Simulation summary

SevenNet-l3i5 (machine-learned potential) run on NiZr2GeSi in C2/m, #12 finished: cell volume per atom = 16.6 Å³/atom
PBEsol+D3 run on LiSrTeF in P4/nmm, #129 finished: cell volume per atom = 21.0 Å³/atom
r2SCAN+D3(BJ) run on MoWNbS6 in P3m1, #156 finished: cell volume per atom = 18.2 Å³/atom
PBEsol run on ordered RhAl0.625Ga0.375 in R3, #146 finished: cell volume per atom = 13.7 Å³/atom
r2SCAN+rVV10 run on Ni5AlSe2 in I4/mmm, +1.5% biaxial strain in the (001) plane finished: cell volume per atom = 14.5 Å³/atom
optB88-vdW run on Ti2Se3 in R-3m, #166, -1% uniaxial strain along [11-20] finished: cell volume per atom = 20.9 Å³/atom
r2SCAN run on Sc6Sn2O in P-3m1 finished: cell volume per atom = 19.9 Å³/atom
rev-vdW-DF2 run on MoW3Se4Te4 in Pm, #6, -1.5% biaxial strain in the (001) plane finished: cell volume per atom = 23.8 Å³/atom
GFN1-xTB (tight binding) run on Ge7C in P-43m, -0.8% biaxial strain in the (111) plane finished: cell volume per atom = 21.1 Å³/atom
PBEsol run on Al3Ni3PtCo in Amm2, #38, +1.5% biaxial strain in the (010) plane finished: cell volume per atom = 12.2 Å³/atom
PBEsol run on PdNiGe2 in P21/m, #11 finished: cell volume per atom = 14.1 Å³/atom
r2SCAN run on Sc5Sb4Se in Immm, #71 finished: cell volume per atom = 24.6 Å³/atom
r2SCAN run on Ba2OSe in P4/nmm finished: cell volume per atom = 29.6 Å³/atom
r2SCAN run on PtSSe in I212121, #24 finished: cell volume per atom = 21.1 Å³/atom
optB86b-vdW run on ZrS3 in Cmcm, at 4.5 GPa finished: cell volume per atom = 19.4 Å³/atom
LDA run on AuK2Rb2Br2Cl in P2/m, #10, +1.2% biaxial strain in the (001) plane finished: cell volume per atom = 33.3 Å³/atom